First-principles data

We ran HSE06 on BaMnAsBi (space group I4/mmm) and found that its largest spin moment on one atom is 4.233 μB.

When CrF3 (space group R-3c) (+3.6% biaxial (0001) strain at constant perpendicular cell length) is calculated with PBEsol+U, the largest spin moment on one atom is 2.862 μB. In experiments on unstrained CrF3 (rhombohedral VF3 type, R-3c), the ordered moment is 3 μB (for Cr, neutron diffraction).